When Sn(NMe2)4 adsorbed on hydroxylated hexagonal La2O3(0001), with 10.0 OH per nm² (undissociated, 0.83 molecules/nm²) is calculated with r²SCAN+rVV10 (remark: one of several forms of this termination; the surface is metastable, as it has a lower form; a bond of the surface opens), the shortest bond from adsorbate N to surface La is 2.82 Å, the shortest bond from adsorbate Sn to surface O is 2.22 Å, the shortest hydrogen bond (O-H···N, from the surface's H to the acceptor) is 1.91 Å, the largest change in Sn-N bond length on adsorption is 0.159 Å, the largest change in C-N bond length on adsorption is -0.019 Å and the largest change in C-H bond length on adsorption is 0.012 Å.
We ran r²SCAN+rVV10 on the reaction O-H* + SiMe3(OMe) → O-SiMe3* + MeOH (first ligand exchange) on α-cristobalite SiO2(101) with 4.9 single silanols per nm² (1.63 nm² cell) and found that its H-O distance at the transition state (a bond that the reaction forms) is 1.00 Å, its Si-O distance at the transition state (a bond that the reaction forms) is 2.15 Å, its O-H distance at the transition state (a bond that the reaction breaks) is 1.68 Å, its Si-O distance at the transition state (a bond that the reaction breaks) is 1.83 Å and its lower bound on the transition state's imaginary frequency is 163 cm-1.
When a Cl atom (bonded to Ru of the surface) of reacted SOCl2 (split into OS (on Ru) and 2 × Cl (on Ru)) on Ru(0001) surface with a 1/4 ML p(2×2) oxygen adlayer in hcp hollow sites (adsorbed at a surface density of 0.99 × 10¹⁴ per cm²) is calculated with r²SCAN+rVV10 (remark: other products may be lower), the bond length Cl-Ru (to the surface) is 2.30 Å and the height above the adsorbate-free surface's top heavy atom is 1.1 Å.
We ran optB88-vdW//rev-vdW-DF2 on the TaN(10-11) surface reaction CH2CCH* → CHCCH* + H* (ε phase, N-terminated slab) (remark: the same calculation in rev-vdW-DF2 missed its lab check) and found that its activation barrier from the adsorbed reactant is 1.74 eV.
When the gas-phase reaction NiCl2(CO) → NiCl2 + CO is calculated with a collision-limit estimate on PBE0-D3(BJ) (remark: not checked against measurements; a ground state's spin is unsure), the log10 of an upper bound on the high-pressure rate constant in s⁻¹ (200 °C) is 9.5, the log10 of an upper bound on the high-pressure rate constant in s⁻¹ (300 °C) is 10.6 and the log10 of an upper bound on the high-pressure rate constant in s⁻¹ (400 °C) is 11.4.
When one Kr atom in amorphous ZrO2 (at one cell's lowest site, centred 1.62 Å from the nearest atom of the undisturbed glass, closest contact Kr to O 2.70 Å, at rest) is calculated with r²SCAN+rVV10 (remark: a learned potential made the glass; bonds of the glass change), the Bader charge of Kr is 0.00 e, the largest displacement of an atom of the glass is 1.51 Å, the strain energy of the glass is 1.30 eV and the strain energy that stays once the gas is removed is 0.16 eV.
When the V_O–V_O pair in IGZO (InGaZnO4) (space group P2/m, monoclinic) (row-ordered Ga/Zn, charge state 0, at the O site coordinated by 2 Ga (1.88–2.15 Å) and 2 Zn (1.97 Å)) is calculated with r2SCAN (remark: such values missed their lab check, which had only other elements), the initial-state Ga 2p binding-energy shift from the perfect crystal (mean over 2 atoms 1.6 Å from the defect's centre) is 0.26 eV and the initial-state Zn 2p binding-energy shift from the perfect crystal (mean over 4 atoms 2.6 Å from the defect's centre) is 0.81 eV.
We ran rev-vdW-DF2 on an ordered monolayer of the phosphonic acid C10H6F17O3P (R-PO(OH)2 → RPO3* + H2, R = 1H,1H,2H,2H-perfluorodecyl) on clean Cu(111) (3.04 molecules/nm², 1 per cell) and found that its number of gauche bonds in the tails is 0 per cell, its mean number of bonds to the surface is 4 per molecule and its mean bond length from the molecule's O to the surface's Cu is 2.04 Å.
When NMe3 adsorbed on β-Si3N4(0001) with 6.0 F and 6.0 NH per nm² (undissociated, 0.67 molecules/nm²) is calculated with r²SCAN+rVV10, the net Bader charge on the adsorbate is 0.03 e and the vacuum level shift on adsorption is -0.18 eV.
When the gas-phase reaction WF6 + Si(OCH3)(OSiH3)3 → W(CH3O)F5 + SiF(OSiH3)3 (second reactant: a molecular model of a methoxy group; surface modeled: silica) is calculated with PW6B95-D3(BJ)//ωB97X-D3(BJ) (remark: not checked against measurements), the reaction enthalpy at 298 K is -59.4 kJ/mol.
When substitutional aluminum (Al_Zn) with additional hydrogen near the a-Al2O3/a-InGaZn4O7 heterointerface (depth in a-InGaZn4O7 = 0.1 Å, relative to interface 1) is calculated with r2SCAN (remark: one site in one model; one charge is only metastable; the glass itself may hold the carrier; the passivant doesn't stay bonded at the defect; its depth differs with its charge; the same calculation in HSE06 missed its lab check), the transition level above valence band of amorphous InGaZn4O7 (+2/0) is 2.31 eV.
When the reaction AsH3(g) → AsH2* + H* (dissociative adsorption; AsH2 goes to the In atom and H to the P atom) at the two atoms of one dimer (bare In and bare P) on clean mixed-dimer InP(001)-(2×4) surface (surface cell area 2.77 nm²) is calculated with transition-state theory on r²SCAN+rVV10 (remark: this method missed its lab check on barriers), the log10 of the rate of crossing the barrier in s⁻¹ (from the gas at 1 Torr, per free site, 400 °C) is 0.3, the log10 of the rate of crossing the barrier in s⁻¹ (from the gas at 1 Torr, per free site, 550 °C) is 0.8, the log10 of the rate of crossing the barrier in s⁻¹ (from the gas at 1 Torr, per free site, 700 °C) is 1.2, the log10 of the rate constant of crossing the barrier in s⁻¹ (from the adsorbed state, 400 °C) is 6.5, the log10 of the rate constant of crossing the barrier in s⁻¹ (from the adsorbed state, 550 °C) is 7.5 and the log10 of the rate constant of crossing the barrier in s⁻¹ (from the adsorbed state, 700 °C) is 8.2.
When an ordered monolayer of the thiol C6H6S (R-SH → RS* + H*, R = phenyl, H* on a surface anion) on pristine α-Al2O3(0001) (3.41 molecules/nm², 2 per cell) is calculated with optB88-vdW on rev-vdW-DF2 geometries (remark: not checked against measurements), the reaction energy per molecule (from the uncoated surface and the gas, negative if favourable) is -2.12 eV.
We ran ωB97X-D3(BJ) on the gas-phase reaction WF6 + Si(OCH3)(OSiH3)3 → W(OSi(OSiH3)3)F5 + CH3F (second reactant: a molecular model of a methoxy group; surface modeled: silica) and found that its W-O distance (new bond in the first product) is 1.82 Å, its W-O Mayer bond order (new bond in the first product) is 1.27, its Hirshfeld charge on the W in the first product is 0.97 e, its C-F distance (new bond in the second product) is 1.39 Å, its C-F Mayer bond order (new bond in the second product) is 0.86 and its Hirshfeld charge on the C in the second product is -0.01 e.
We ran rev-vdW-DF2//r²SCAN+rVV10 on AlCl3 adsorbed on zinc-blende ZnS(110), with one H2S for each top Zn, a third of them split into SH and H (undissociated, 0.82 molecules/nm²) (remark: not checked against measurements) and found that its adsorption energy (against half a free Al2Cl6 molecule) is -0.84 eV.
We ran r²SCAN on HSE06 geometries on the point defect Cu_Ti in anatase (titanium dioxide) (charge -1, spin 1, about D2d symmetry, nucleus: Ti with 6 O at 1.87 to 1.98 Å, 3.74 Å from the atom with the most spin, mean of 4 alike) (remark: hardly checked against measurements for such a metal; in a test radical the isotropic part was over 25% off the all-electron value) and found that its isotropic ⁴⁷Ti hyperfine coupling a is -2.23 MHz and its axial ⁴⁷Ti hyperfine coupling b (A∥ = a + 2b) is -0.50 MHz.
We ran harmonic transition-state theory on RPBE//rev-vdW-DF2 on the reaction cyclo[CCCHCH(O)CHCH]* → cyclo[CCCCHCH(O)CH]* + H* on Mo(110) and found that its log10 of the forward rate constant in s⁻¹ (200 °C) is -0.6, its log10 of the forward rate constant in s⁻¹ (300 °C) is 1.9, its log10 of the forward rate constant in s⁻¹ (400 °C) is 3.6 and its log10 of the backward rate constant in s⁻¹ (300 °C, per site at unit coverages) is 3.9.
We ran r²SCAN+rVV10//rev-vdW-DF2 on the reaction SiF* + H* → HF* + Si* on Si-terminated NiSi2(111) (remark: the same calculation in rev-vdW-DF2 missed its lab check) and found that its activation barrier from the separately adsorbed reactants is 2.06 eV.
We ran RPBE//rev-vdW-DF2 on *SiH4 + *F → *SiH3 + *HF on MoSi2(10-11) (hexagonal, Si-terminated) (remark: not checked against measurements) and found that its reaction energy (each species adsorbed separately) is 0.53 eV.
We ran r²SCAN+rVV10 on a surface Al atom (bonded to 8 Ni and 6 Al, and to N of the adsorbate; 2.0 Å below the adsorbate-free surface's top heavy atom) beside adsorbed atomic N on clean (110)-oriented NiAl surface (adsorbed at a surface density of 1.08 × 10¹⁴ per cm²) (remark: a bond of the surface opens) and found that its shortest bond length Al-Ni is 2.46 Å, its longest bond length Al-Ni is 2.63 Å, its shortest bond length Al-Al is 2.79 Å, its longest bond length Al-Al is 2.93 Å and its bond length Al-N (to the adsorbate) is 2.29 Å.
When Hf0.5Zr0.5O2 (polar orthorhombic Pca2₁) doped with Gd on 6.25% of the cation sublattice and charge-balanced by vacancies on 1.56% of O sites ((111) film, εxx = εyy = +1%, single SQS cell (Hf15Zr15Gd2O63), lowest unconstrained switching pathway found, 32 f.u. switched) is calculated with LDA (remark: not checked against measurements), the switching barrier is 26.9 meV per formula unit.
We ran r²SCAN+rVV10 on 3-hexyne adsorbed on diamond(100)-(2×1), with one H on each dimer atom (undissociated, 0.99 molecules/nm²) and found that its net Bader charge on the adsorbate is -0.01 e and its vacuum level shift on adsorption is -0.03 eV.
We ran r²SCAN-D4//PBE0-D3(BJ) on the gas-phase reaction MoO2Cl2 → MoO2Cl + Cl and found that its reaction enthalpy at 298 K is 428.6 kJ/mol.
When a free-standing (111) film of 5 cation layers cut from polar orthorhombic (Pca21) HfO2 (polar axis c, with 1 × (O replaced by N on the positive face and H⁺ added on the negative face) per 45 Å² cell) is calculated with r²SCAN+rVV10 (remark: not checked against measurements), the mean bond length of O bound to 2 cations (at the polarization's positive face) is 2.01 Å, the mean Bader charge of O bound to 2 cations (at the polarization's positive face) is -1.29 e, the mean bond length of O bound to 3 cations (at the polarization's positive face) is 2.16 Å, the mean Bader charge of O bound to 3 cations (at the polarization's positive face) is -1.34 e, the mean bond length of O bound to 4 cations (at the polarization's positive face) is 2.15 Å and the mean Bader charge of O bound to 4 cations (at the polarization's positive face) is -1.34 e.